HISS run on Heusler TiFe2Sn (Fm-3m) finished: computed min. direct gap = 2.283 eV
r2SCAN-L run on ordered Hf0.5Zr0.5SeTe (P-3m1, trigonal) (remark: doubtful: it includes the strain energy of another functional's geometry) finished: enthalpy of formation = -1.21 eV atom⁻¹